{"formula": "ferroelectric Pca2_1 Hf0.5Zr0.5O2(111) film sandwiched between Ru(0001) electrodes under short-circuit conditions", "case": "cation-ordered monodomain film of 6 cation layers, hcp Ru strained to the film lattice, sharp interfaces, P relative to cubic fluorite, top interface with 1/2 excess N per terminal cation, P toward the bottom electrode", "xc": "LDA on r²SCAN+rVV10 geometries", "remark": "the same calculation in HSE06 missed its lab check", "electron barrier (interface that the polarization points away from) [eV]": 1.77, "electron barrier (interface that the polarization points toward) [eV]": 1.69, "hole barrier (interface that the polarization points away from) [eV]": 2.19, "hole barrier (interface that the polarization points toward) [eV]": 2.27}
{"formula": "ferroelectric Pca2_1 Hf0.5Zr0.5O2(001) film sandwiched between W(110) electrodes under short-circuit conditions", "case": "single-domain ordered alloy film of 8 cation planes at a biaxial strain of -2%, atomically sharp contacts to bcc tungsten strained to match it, polarization with respect to the cubic fluorite phase", "xc": "TASK on r²SCAN+rVV10 geometries", "remark": "the same calculation in HSE06 missed its lab check", "electron barrier (interface that the polarization points away from) [eV]": 2.01, "electron barrier (interface that the polarization points toward) [eV]": 2.29, "hole barrier (interface that the polarization points away from) [eV]": 3.30, "hole barrier (interface that the polarization points toward) [eV]": 3.03}